Simulation summary

When LaYMo₂N₆ (space group Pm) is calculated with WC (remark: doubtful: it includes the strain energy of another functional's geometry), the formation energy referenced to the P21/m phases of YMoN₃ and LaMoN₃ is 17.25 meV per atom.